First-principles data

freestanding (001)-oriented ZrO2 thin film 6 cation layers thick, cut from the ferroelectric orthorhombic Pca2_1 phase, polarization along c, 1×2 surface cell, positive and negative polar surfaces bearing 2 OH⁻ and 2 H⁺ respectively, Mg-doped (1 on Zr sites, with 1 O vacancy, per 53 Å² cell), dopants in the surface cation layer on the negative side; r²SCAN on r²SCAN+rVV10 geometries (remark: not checked against measurements; sensitive to the arrangement of H); change in E_vac(positive polar face) − E_vac(negative polar face) due to doping: -1.04 eV
threefold As with two Ga and one As neighbour, carrying a dangling bond, near the interface of Al2O3 on As-terminated GaAs(001), 1.2 Å into the GaAs from interface 1, the upper As-terminated (001) face of GaAs against Al2O3, total charge 0, reaction: among the atoms of As• + HCl, a step that breaks Cl-H and forms As-H; HISS (remark: one path at one site in one model; a more direct path may be much lower; not checked against measurements); energy of the transition state relative to the neutral passivated site alone and a free H atom: -1.04 eV
the reaction (CH3)3CNH2* → CH3C(CH2)(CH3)NH2* + H* on Mo(110) precovered with 2.3 acac per nm², 1.75 nm² cell, acac: acetylacetonate; harmonic transition-state theory on optB88-vdW//rev-vdW-DF2 (remark: the same calculation in rev-vdW-DF2 missed its lab check on clean surfaces' barriers; the layer has a lower arrangement that the search missed; may be too fast, as any rise to the separated fragments isn't counted); base-10 logarithm of the forward reaction rate constant in s⁻¹ at 200 °C: 5.4; base-10 logarithm of the forward reaction rate constant in s⁻¹ at 300 °C: 6.7; base-10 logarithm of the forward reaction rate constant in s⁻¹ at 400 °C: 7.6
hydroxylated α-Al2O3(0001) surface bearing 15.3 bridging OH per nm², reaction O-AlMeCl* + N2O → O-AlCl(OMe)* + N2 (oxidant's insertion; following O-H* + AlMe2Cl → O-AlMeCl* + CH4; the grafted Al is bonded to one O and two OH of the surface), in-plane supercell area of 1.37 nm²; transition-state theory on rev-vdW-DF2//r²SCAN+rVV10 (remark: not checked against measurements); log10(kf/s⁻¹) at 300 °C starting from the adsorbed pre-reaction complex: -1.0; log10(kf/s⁻¹) at 400 °C starting from the adsorbed pre-reaction complex: 0.9
O abstraction from HCOOH* forming CHOH* and O* on Ru(10-15) functionalized with 1.8 acac per nm², 1.69 nm² cell, acac: acetylacetonate; harmonic transition-state theory on rev-vdW-DF2 (remark: this method missed its lab check on clean surfaces' barriers; the barrier may be far too high, as the path may not begin at the reactant's lowest pose; the barrier may be too low, as DFT didn't follow the whole path; any barrier to entering the layer is left out); log10 of the reactive sticking coefficient at 300 °C, neglecting site blocking by the layer: 0.0
1T-HfS2, Re dopant on a Hf site; DD-RSH-CAM; full width at half maximum of the emission band at 300 K for hole capture at charge -1: 0.34 eV
AlCl3 adsorbed on the Al-terminated (110) face of Al3Ta after preadsorption of 3.6 N(CH3)2 species per nm², in-plane cell area 1.4 nm²; RPBE//rev-vdW-DF2 (remark: the same calculation in rev-vdW-DF2 missed its lab check on clean surfaces); adsorbate binding energy (negative = attractive): -0.05 eV; adsorption energy penalty vs. the clean surface (positive = weaker binding): 1.41 eV
monoclinic ZrO2, Sc dopant on a Zr site complexed with a C dopant on an O site, charge 0, spin 1/2, on the O site with 3 Zr at a mean 2.09 Å, about C1 symmetry, nucleus: Sc with 6 O at 2.07 to 2.26 Å and 1 C at 2.30 Å, part of the defect, 2.3 Å from the atom with the most spin; PBEsol on HSE06 geometries (remark: not checked against measurements; this charge is never the stable one); ⁴⁵Sc quadrupolar coupling constant CQ: 16.1 MHz
Hf0.5Zr0.5O2 (polar orthorhombic, No. 29) doped with La and Mo on 12.5% and 6.25% of the cation sites respectively, zero stress, single Hf13Zr13La4Mo2O64 SQS, single domain, axis 1 ∥ long axis, axis 3 ∥ P (fluorite reference); PBEsol (remark: not checked against measurements; uncertain, as one strain is very soft); piezoelectric charge constant d33: -3.8 pm/V; piezoelectric charge constant d31: -6.2 pm/V; piezoelectric charge constant d32: 0.1 pm/V; piezoelectric charge constant d15: -2.9 pm/V; piezoelectric charge constant d24: 11.4 pm/V
Al2SbAs in P-4m2, Mn on Al's site, an ordered alloy; r²SCAN+rVV10 with HSE06 band edges (remark: this method missed its lab check); q_max (stable charge states): 0.00 e; lowest stable defect charge state: -1 e
beta-Si3N4, Ag dopant on a Si site, charge 0, spin 3/2, about Cs symmetry, nucleus: Si with 4 N at 1.67 to 1.75 Å, 3.61 Å from the atom with the most spin, mean of 2 alike; r²SCAN on HSE06 geometries; atomic spin population (Voronoi partitioning): 0.009 electrons
interstitial oxygen in amorphous gallium zinc oxide (Ga:Zn = 2:1), at a site where it rests at charge 0 as a peroxide ion, with O bonded to Ga at 1.95 Å, Zn at 2.03 Å, Ga at 2.03 Å, and O bonded to Ga at 1.99 Å, Zn at 2.22 Å, Fermi level at the conduction band minimum, against ½O2; HSE06 (remark: a learned potential made the glass; not checked against measurements, and a related check on crystals missed; one site in one model); E_f (q = 0): 1.47 eV
reaction RhCp(CO)* → Rh(Cp)* + CO* on Rh(100); r²SCAN+rVV10//rev-vdW-DF2 (remark: this method puts whole depositions too far uphill; a ligand is bound by another atom than usual; an adsorbate's ring lies on the surface, and has nearly left its metal); reaction energy at infinite separation of the adsorbed species: 0.18 eV
bare (0001)-oriented cobalt surface, surface Co atom (bonded to 9 Co, and to C and O of the adsorbate; level with the adsorbate-free surface's top heavy atom; one of 3 alike) beside intact adsorbed tricarbonyl(1,3-cyclohexadiene)ruthenium, adsorbed at an areal density of 1.19/nm²; PBEsol ΔSCF on r²SCAN+rVV10 geometries (remark: its lab check passed, but had no case like this; about the mean of a spin-split line); binding energy offset of the cobalt 2p3/2 photoemission peak from the substrate's own peak: -0.11 eV
hydroxylated m-HfO2(-111) surface bearing 2.3 terminal and 2.3 bridging OH plus 2.3 H2O per nm², reaction O-H* + ZnEt2 → O-ZnEt* + C2H6 (first ligand exchange), A = 1.31 nm² per surface cell; r²SCAN+rVV10 (remark: not checked against measurements); pre-reaction adsorption energy, negative when bound: -1.15 eV; overall reaction energy at the best site found, separated reactants to separated products: -2.01 eV
N on O's site near the interface of amorphous Al2O3 on β-Ga2O3(-201), β-Ga2O3, 3.3 Å from interface 1; TASK (remark: one site in one model; a metastable level in HSE06; an unsure charge correction; the same calculation in HSE06 missed its lab check); ε(+4/+3) above the β-Ga2O3 valence band maximum: 0.24 eV
α-cristobalite SiO2(101) with 4.9 single silanols per nm², O atom (in C3H9O4Si; bonded to O and C) of the adsorbed product of the step O-SiHMe(OEt)* + O3 → O-SiH(OEt)(OOOMe)* (earlier: SiHMe(OEt)2 binds at O-H and loses OEt as EtOH), coverage 0.61 per nm²; r²SCAN ΔSCF on r²SCAN+rVV10 geometries (remark: its lab check passed, but had no case like this; the product may have lower forms); O 1s initial-state shift vs. the substrate line: 1.84 eV
amorphous Ga-Zn-O with Ga:Zn = 5:1, O atom (bonded to 2 Ga and 1 Zn; 3.47 Å from the defect) at an O vacancy with one H 2.2 Å away (charge -1; as H on metal; the missing O was bonded to 2 Ga and 1 Zn; the metals nearest to the vacant site are Ga at 1.4 Å, Ga at 1.6 Å, Zn at 2.4 Å, Ga at 2.7 Å and Zn at 3.1 Å); HSE06 on r²SCAN geometries (remark: such values missed their lab check; a learned potential made the glass; metals trap two of the electrons; the sign means little, as η is near 1); ¹⁷O NMR quadrupolar coupling parameter C_Q: 4.72 MHz
the gas-phase protolysis Ti(N(CH3)2)3Cp + CH3OH → Ti(N(CH3)2)2(CH3O)Cp + HN(CH3)2; transition-state theory with Eckart tunneling on PW6B95-D3(BJ)//ωB97X-D3(BJ) (remark: the same calculation in ωB97M-V missed its lab check on rates); log10(k∞/cm³ molecule⁻¹ s⁻¹) at 100 °C: -18.9; log10(k∞/cm³ molecule⁻¹ s⁻¹) at 200 °C: -18.3; log10(k∞/cm³ molecule⁻¹ s⁻¹) at 300 °C: -17.8; log10(k∞/cm³ molecule⁻¹ s⁻¹) at 400 °C: -17.5
gas-phase conversion of B(CH3)2(OH) to B(CH3)(OH)2 via protonolysis by H2O with release of CH4; PBE0-D3(BJ)//ωB97X-D3(BJ); ΔHr(T = 298 K): -127.1 kJ mol⁻¹
amorphous In-Ga-O with In:Ga = 1:2, H atom (neighbours In at 1.86 Å (which has 4 O), In at 1.97 Å (5 O); nearest O at 2.58 and 2.58 Å) at interstitial H (charge -1; as H on metal; nearest metals In at 1.9 Å, In at 2.0 Å, Ga at 3.2 Å, Ga at 3.2 Å and In at 3.5 Å); r²SCAN (remark: such values missed their lab check, which had only other elements; a learned potential made the glass; usually not the lowest form at this charge; includes a lasting rearrangement of the glass); ²H quadrupole coupling C_Q (eQV_zz/h): 0.040 MHz; quadrupolar asymmetry parameter ηQ: 0.55
GaInAs2, lattice Ga atom given an initial recoil energy, single 24.8 eV PKA trajectory in CuAu-ordered zinc blende, 144-atom cell, T = 0 K, struck atom bonded to 4 As, kick [0.32 -1 -0.62] at 23° from the nearest bond, line passing 1.0 Å from the As atom 2.3 Å ahead; r²SCAN molecular dynamics; distance between the recoiling atom and its original site 654.65 fs into the recoil: 0.24 Å; distance between the recoiling atom and its original site 982.46 fs into the recoil: 0.31 Å; distance between the recoiling atom and its original site 1469.96 fs into the recoil: 0.45 Å
SrZrO3 (perovskite, 8 f.u.) with Zn-for-Zr substitution (×1) and O vacancy (×1), lowest-energy config. found, stress = 0, SG P1, pseudocubic a ≤ b ≤ c; PBEsol (remark: not checked against measurements; includes local shifts around the defects); polar displacement parallel to a averaged over zirconium sites: 0.040 Å; average polar displacement of Zr along b: 0.014 Å; average c-axis polar displacement of zirconium atoms: 0.006 Å
bare (110)-oriented tantalum surface, O atom (in CO; bonded to C, and to 3 Ta of the surface) of reacted CO2 (split into CO (on Ta) and O (on Ta)), adsorbed at an areal density of 0.81/nm²; r²SCAN ΔSCF on r²SCAN+rVV10 geometries (remark: other products may be lower); O 1s binding energy (referenced to the Fermi level, calibrated to one measured line): 532.33 eV
amorphous Ga2O3, Ga atom (bonded to 5 O; to 4 O without the defect; 2.49 Å from the defect) at interstitial H (charge +1; as a hydroxyl; nearest metals Ga at 2.3 Å, Ga at 2.3 Å, Ga at 2.5 Å, Ga at 2.5 Å and Ga at 3.1 Å); r²SCAN (remark: such values missed their lab check; a learned potential made the glass); ⁷¹Ga C_Q: 6.8 MHz; quadrupolar asymmetry parameter ηQ: 0.58
GaN, In dopant on a Ga site complexed with a B dopant on a Ga site, charge +1, C1 symmetry, atom: the defect's B, with 3 N as neighbours; r²SCAN; largest eigenvalue of the on-site force-constant matrix (all other atoms held fixed): 28.5 eV/Å²; intermediate principal value of the onsite force-constant tensor Φii (all other atoms clamped): 24.7 eV/Å²; self-force constant along the softest principal axis with the rest of the lattice frozen: 14.7 eV/Å²
Ti2N in P4_2/mnm, No. 136, Nb dopant on a Ti site; r²SCAN; μ(Nb): 0 μB; Ω_rel: 2.2 Å3; closest Nb-N contact: 2.11 Å
initially bare VN(100), after replacing 6.0 N per nm² by 3 Cl each, 0.67 nm² cell; r²SCAN+rVV10 (remark: a rebuilt layer, which a real surface needn't reach; from a provisional projection; its electronic state is in doubt); average ICOHP of the intact V–N back bonds before surface modification (lifted surface V bonded to 4 added Cl): -3.39 eV; average ICOHP of the intact V–N back bonds after modification for a lifted surface V atom bonded to 4 added Cl: -3.26 eV
SiH3(NMe2) adsorbed on Si(111), with one OH on each top Si atom, molecular adsorbate, areal density 0.87 nm⁻²; r²SCAN+rVV10 (remark: not checked against measurements; an idealized termination); electronic adsorption energy ΔE_ads, exothermic negative: -0.57 eV
O-exchanged, initially bare NbN(100) (1.3 N nm⁻² replaced), reaction N(surface) + H2O(g) + 1/2 H2(g) → O(surface) + NH3(g), surface area of 0.78 nm² per cell; r²SCAN+rVV10 (remark: not checked against measurements; a rebuilt layer, which a real surface needn't reach); coverage-averaged reaction energy, 0 → this coverage: -0.27 eV
substitutional Hf on the W site in amorphous Ni55W45, average over sites; r²SCAN (remark: not checked against measurements; a learned potential made the glass; only 1 site gave a value); substitution energy with bulk Hf and bulk W as reference states: -0.77 eV
Co3 adsorbed on clean wurtzite ZnO(10-10), no reaction with the surface; PBEsol (remark: the same calculation in r2SCAN+rVV10 missed its lab check; rests on an intact structure that is metastable against reacting with the surface); heaped or upright minus flat-lying energy difference: 1.10 eV